DFT results

the antipolar Pbca phase of HfO₂ with 6.25% Si substitution on the cation sublattice (coherent with the (001) plane of the polar phase at -2% biaxial strain, in its own most stable orientation, one SQS supercell (Hf₃₀Si₂O₆₄)) was studied in r2SCAN+rVV10, where its mean Bader charge of Si equals 3.28 e, its mean Bader charge of Hf equals 2.73 e and its mean Bader charge of O equals -1.38 e.

Hf₀.₅Zr₀.₅O₂:Si (Pca2₁, Si on 6.25% of cation sites) ((001) growth plane, -2% biaxial strain, disorder represented by a single quasi-random Hf₁₅Zr₁₅Si₂O₆₄ supercell) was studied in r2SCAN+rVV10, where its mean Bader charge of Si equals 3.30 e, its mean Bader charge of Hf equals 2.73 e, its mean Bader charge of Zr equals 2.69 e and its mean Bader charge of O equals -1.37 e.

Within r2SCAN+rVV10, ZrO₂:Si (Pca2₁, Si on 6.25% of cation sites) (coherent with the (111) plane of the polar phase at -1% biaxial strain, in its own most stable orientation, one SQS supercell (Zr₃₀Si₂O₆₄)) is found to have a mean Bader charge of Si of 3.31 e, a mean Bader charge of Zr of 2.69 e and a mean Bader charge of O of -1.36 e.